non-spin-polarized r²SCAN+rVV10//rev-vdW-DF2 run on reaction Al(C2H5)Cl2* → Al(C2H5)Cl* + Cl* on D023-ZrAl3(110) (remark: the same calculation in rev-vdW-DF2 missed its lab check; these minima needn't be the lowest) finished: forward activation energy from the local minimum immediately preceding the transition state = 0.155 eV, reverse barrier height measured from the first local minimum past the saddle point = 0.139 eV
non-spin-polarized r²SCAN+rVV10//rev-vdW-DF2 run on reaction SiF₃N(CH₃)₂* → SiF₂N(CH₃)₂* + F* on ZrSi₂(021) (remark: the same calculation in rev-vdW-DF2 missed its lab check; these minima needn't be the lowest) finished: forward activation energy from the local minimum immediately preceding the transition state = 0.399 eV, reverse barrier height measured from the first local minimum past the saddle point = 0.272 eV